Calculated properties

crystal  space group  system  functional  result
monoclinic FeCo3B4  Pm  -  PBEsol  electronic density of states at the Fermi level N(EF) 0.392 states/eV per atom; spin polarization around the Fermi energy -3.52 %; maximum local spin moment 0.667 Bohr magnetons
monoclinic Nb2VN3  C2/m  (001) in-plane biaxial strain of +3%  r2SCAN  volume per atom 10.4 Å^3/atom
rhombohedral GeBi2Sb2I2  R-3m  (0001) in-plane biaxial strain of -2.4%  rev-vdW-DF2  strain component in the direction normal to (0001) 1.957 %
GdLaSi4  I-4m2  -  MACE-MPA-0 (machine-learned potential)  lowest Γ-point phonon frequency excluding acoustic modes (imaginary reported as negative) 88.84 cm⁻¹